Simulation summary

Task: estimate the r²SCAN result for Gd3Pt5 [P-62m, No. 189].
Answer: plasma energy 2.89 eV, v_F,rms 4.40 ×10⁵ m/s, ρ_0 × λ 28.0 ×10⁻¹⁶ Ω m², smallest intraband plasma frequency 2.53 eV, maximum plasma frequency 3.50 eV and product of bulk resistivity and mean free path (ρ_0λ) along the optimal axis 21.2 ×10⁻¹⁶ Ω m²